rock-salt yttrium monoselenide(001) surface (Fm-3m), t_film = 5.7 Å by r²SCAN => N(E) within ~0.2 eV of E_F 0.385 states/eV per atom
CrRh4 (I4/m) by PBEsol => N(E) within ~0.2 eV of E_F 1.133 states/eV per atom, degree of spin polarisation around E_F 11.44 %, VRH shear modulus G 160.0 GPa, VRH-averaged elastic modulus E 398.1 GPa, elastic stiffness constant C11 451.5 GPa, elastic stiffness constant C12 145.2 GPa
hexagonal ScPdSi(11-20) surface (P-6m2), t_film = 10.6 Å by HSE06 (remark: doubtful: the cells may differ in a second way, such as a distortion that only some of them made, so their differences needn't come from the stated change) => N(E) within ~0.2 eV of E_F 0.301 states/eV per atom
tetragonal CaRuCoSi2(100) surface (I-4m2), t_film = 10.0 Å by HSE06 => N(E) within ~0.2 eV of E_F 0.366 states/eV per atom